Computed values

r2SCAN meta-GGA gives PdSe (P42/m) a daylight transmittance at a film thickness of 10 nm of 26 %, a plasmonic figure of merit −ε′/ε″ at 633 nm of 0.00, a reflectance at 633 nm of 49 %, a variation of reflectance R with polarisation at 633 nm of 0 points, an imaginary part of the interband dielectric function averaged over 800–2500 nm of 14.9 and a spectrally averaged (700–1350 nm) volume-normalised absorption of a small nanosphere in water of 3.3 μm² per μm³.
r2SCAN+rVV10 gives In2BiSb (I-42d) a daylight transmittance at a film thickness of 10 nm of 36 %, a plasmonic figure of merit −ε′/ε″ at 633 nm of 0.00, a reflectance at 633 nm of 43 % and a variation of reflectance R with polarisation at 633 nm of 1 points.
r2SCAN meta-GGA gives V2AlB6 (P6/mmm, no. 191) a daylight transmittance at a film thickness of 10 nm of 19 %, a reflectance at 800 nm of 57 % and a variation of reflectance R with polarisation at 800 nm of 4 points.
r2SCAN+rVV10 gives ordered HgTe0.25Se0.75 (Pmn2_1, no. 31) a daylight transmittance at a film thickness of 10 nm of 51 %, a plasmonic figure of merit −ε′/ε″ at 633 nm of 0.00, a reflectance at 633 nm of 31 % and a variation of reflectance R with polarisation at 633 nm of 4 points.
r2SCAN meta-GGA gives Mg2WN3 (C2/c, no. 15) a daylight transmittance at a film thickness of 10 nm of 83 %, a plasmonic figure of merit −ε′/ε″ at 633 nm of 0.00, a reflectance at 633 nm of 29 %, a variation of reflectance R with polarisation at 633 nm of 36 points, an imaginary part of the interband dielectric function averaged over 800–2500 nm of 8.5 and a spectrally averaged (700–1350 nm) volume-normalised absorption of a small nanosphere in water of 7.3 μm² per μm³.
r2SCAN meta-GGA predicts that WC-type NbN (P-6m2) has a daylight transmittance at a film thickness of 10 nm of 28 %, a plasmonic figure of merit −ε′/ε″ at 532 nm of 0.00, a reflectance at 532 nm of 44 % and a variation of reflectance R with polarisation at 532 nm of 7 points.
r2SCAN meta-GGA gives Ta3WTe2S6 (Imm2, no. 44) a daylight transmittance at a film thickness of 10 nm of 50 %, a reflectance at 633 nm of 30 % and a variation of reflectance R with polarisation at 633 nm of 8 points.
r2SCAN+rVV10 gives ordered In0.5Ga0.5Bi (I-42d, no. 122) a daylight transmittance at a film thickness of 10 nm of 34 %, a plasmonic figure of merit −ε′/ε″ at 633 nm of 0.00, a reflectance at 633 nm of 41 %, a variation of reflectance R with polarisation at 633 nm of 0 points, an imaginary part of the interband dielectric function averaged over 800–2500 nm of 18.2 and a spectrally averaged (700–1350 nm) volume-normalised absorption of a small nanosphere in water of 4.7 μm² per μm³.
r2SCAN+rVV10 gives TiS (P-6m2, no. 187) a daylight transmittance at a film thickness of 10 nm of 25 %, a plasmonic figure of merit −ε′/ε″ at 1550 nm of 0.00, a reflectance at 1550 nm of 51 % and a variation of reflectance R with polarisation at 1550 nm of 4 points.
r2SCAN+rVV10 gives Hg3Te2Se (Imm2, no. 44) a daylight transmittance at a film thickness of 10 nm of 38 %, a plasmonic figure of merit −ε′/ε″ at 633 nm of 0.00, a reflectance at 633 nm of 40 %, a variation of reflectance R with polarisation at 633 nm of 2 points and an a* − b* of -6.5.